1. regular Si-Si bond site near the interface in model 3 of the SiO₂/Si(001) stack, 1.6 Å into the Si from interface 1, total charge 0, reaction: Si-Si + H2 → Si-H + H-Si: HSE06 hybrid DFT (remark: one path at one site in one model; not checked against measurements) energy of the transition state with respect to the neutral site plus free H₂ 2.51 eV, formation energy of the final state from the neutral site and gas-phase H₂ 0.81 eV
2. α-GaN, Al at the Ga position next to a Ga vacancy defect, charge -2, spin 1/2, about C1 symmetry, nucleus: N with 3 Ga at 1.92 to 1.93 Å, with the most spin: HSE06 hybrid DFT p-projected spin magnetization within the atom's PAW sphere 0.543 electrons
3. gas-phase reaction GaMe2(NEt2) → GaMe(NEt2) + Me: a collision-limit estimate on r²SCAN-D4//PBE0-D3(BJ) (remark: not checked against measurements) log10 of the upper limit to the high-pressure-limit rate constant (s⁻¹) at 200 °C -14.0, log10 of the upper limit to the high-pressure-limit rate constant (s⁻¹) at 300 °C -8.3, log10 of the upper limit to the high-pressure-limit rate constant (s⁻¹) at 400 °C -4.3
4. SiHMe3 adsorbed on Ru(0001), with a full layer of H in fcc hollows, coverage 0.99 per nm², intact: r²SCAN+rVV10 shortest nonbonded H···Ru distance between adsorbate H and surface Ru 3.03 angstrom